Calculated properties

Formula, Case, Theory, Remark, Result
amorphous InGaZnO₄ bearing 6.9 OH groups per square nanometer, "C atom (in C10H14InO4; bonded to O and 2 C; one of 4 alike) of the adsorbed product of the step O-H* + In(acac)3 → O-In(acac)2* + Hacac, adsorbate coverage of 0.86 per nm²", HSE06 ΔSCF on r2SCAN+rVV10 geometries, "its lab check passed, but had no case like this; one small patch, and a learned potential made the glass; the surface is metastable, as it has a lower form; the product may have lower forms; less sure, as electrons probably drifted into a level that the hole pulls down", "C 1s core-level binding energy (CLBE, from the surface's pre-adsorption vacuum level, aligned to one measured peak) 292.27 eV"
α-cristobalite SiO₂(101) with a single-silanol density of 4.9 nm⁻², "band of the bend of SH bonded to Hf (mixed with the torsion of OH bonded to Si; one mode per cell) at the reacting site after the step O-HfCl3* + H2S → O-HfCl2(SH)* + HCl (earlier: HfCl4 binds at O-H and loses Cl as HCl), 1.6 nm² surface cell", PBEsol, not checked against measurements; the product may have lower forms, surface-normal component of the infrared intensity per cell 4.7 km/mol
amorphous HfO2 with 6.7 OH per nm², "reaction MoO2Cl2 → MoO2Cl* + Cl* at a full inhibitor layer of trimethoxy(propyl)silane (bound by Si(nPr)(OMe)3 + H* → SiC5H13O2* + CH4O; 2.5 per nm²), 1.19 nm² cell", rev-vdW-DF2//r2SCAN+rVV10, not checked against measurements; in the adsorbed product the ligand only bridges to the surface; one patch of a glass that a learned potential made, reaction energy from the separated reactants to the adsorbed products -0.86 eV
ruthenium acetylacetonate complex Ru(acac)2 adsorbed on Ru(101̄1), acac: acetylacetonate, RPBE//rev-vdW-DF2, the same calculation in rev-vdW-DF2 missed its lab check, "ΔEf [Ru(s), CH₄(g), H₂O(g), H₂(g) reference] 13.05 eV"